We ran HISS on a fluorine dopant on a nitrogen site next to hydrogen in an interstitial position (F_N–Hᵢ) in GaN (total magnetization (μB): 0 for q = +3, 1 for q = +2) (remark: one charge is never the lowest (negative U); the pair isn't bound at some charges; one vibration describes it poorly; such values missed their lab check) and found that its dimensionless Huang–Rhys coupling constant S for the defect relaxing in charge state +3 from its charge +2 geometry is 43, its effective vibrational energy ħΩ of the charge +3 state along the +3/+2 configuration coordinate is 30 meV, its effective vibrational energy ħΩ of the charge +2 state along the +3/+2 configuration coordinate is 30 meV and its 0 K emission peak width (FWHM) for capture of a VBM hole by the +2 charge state is 0.50 eV.